When a single Ru adatom on the Co_0.75Bi_0.25 top layer of Co(0001) is calculated with RPBE (remark: the added element's arrangement is assumed), the adatom–Co bond length (shortest) at the lowest-barrier diffusion transition state is 2.24 Å, the h_TS of the easiest hop (zero at the clean surface's outermost atom) is 0.56 Å, the q_Bader(TS), lowest-barrier hop is -0.23 e and the abs(μ_spin) on the adatom (Hirshfeld, easiest-hop saddle) is 1.49 Bohr magnetons.